We ran ωB97M-V/SMD//B3LYP-D4 with no outer waters on [Y(H₃SiO₄)(H₂O)₇]2+ (solvent: water) (dodecahedral, singlet, ligand bound by 1 O, protonated at O ×3; ligand, in any protonation state: silicate) and found that its Y–O(ligand) Wiberg bond index is 0.58, its minimum yttrium–water Wiberg bond index is 0.28 and its maximum Y–OH₂ Wiberg bond index is 0.31.